Computed values

CrAl4 (space group Im-3m) / PBEsol / bulk modulus K 94 GPa
CsCuO(O<sub>2</sub>) (space group #14) / r2SCAN+U / bulk modulus K 17 GPa
Hf<sub>4</sub>RhN<sub>2</sub> (space group #139) / PBEsol / bulk modulus K 212 GPa
Cs<sub>3</sub>Rb<sub>6</sub>Tl<sub>3</sub>Re<sub>12</sub>Te<sub>29</sub>Se (space group #146) / r2SCAN+rVV10 / bulk modulus K 18 GPa